## the reaction Al(CH3CH(CH2)CH3)F* → Al(CH3CH(CH2)CH3)* + F* on Al-terminated γ-TiAl(110)
RPBE//rev-vdW-DF2 results
reaction barrier measured from the adsorbed reactant: 0.32 eV

## interstitial O2 molecule in 2:1:1 amorphous In-Ga-Zn oxide (ratio In:Ga:Zn), site adjoining a void, optimized at q = 0 to O2 of spin multiplicity 3, one O with a 2.43 Å bond to Zn, the other with no M–O bond
HSE06 (relaxed in HSE06) results
remark: a learned potential made the glass; not checked against measurements, and a related check on crystals missed; one site in one model
(2-/0) charge transition level below the CBM: 0.50 eV
(-/0) charge transition level below the CBM: 0.14 eV
(2-/-) charge transition level below the CBM: 0.86 eV

## SiH2Cl on Ni/Si-terminated NiSi(111) with preadsorbed acac (1.9 nm⁻²), 1.54 nm² cell, acac: acetylacetonate
optB88-vdW//rev-vdW-DF2 results
remark: the same calculation in rev-vdW-DF2 missed its lab check on clean surfaces; the clean surface's cell may differ in width
shift in adsorption energy vs. the clean surface (positive if weaker): 0.25 eV

## isolated slab with 6 metal-atom layers built from bulk P21/c HfO2 in the (010) orientation, ε∥ = +1.5% (biaxial), no surface passivation
r²SCAN+rVV10 results
remark: the same calculation in HSE06 missed its lab check; the k-mesh can miss a band edge
depth of the bulk valence band maximum below the average of the two surface vacuum levels: 8.20 eV